Calculated properties

Compound  System  Functional  Remark  Minimum Ga-Ta distance between adsorbate Ga and surface Ta [Å]  Minimum C-Ta distance between adsorbate C and surface Ta [Å]  Minimum H-Ta distance between adsorbate H and surface Ta [Å]  Largest change in Ga-C bond length on adsorption [Å]  Largest change in C-H bond length on adsorption [Å]
Ga(C2H5)3 adsorbed on a bare Ta(110) slab  coverage 0.81 × 10¹⁴ cm⁻², molecular state  r²SCAN+rVV10  at best metastable, as a reacted form is lower in r2SCAN+rVV10  2.74  2.33  2.03  0.242  0.065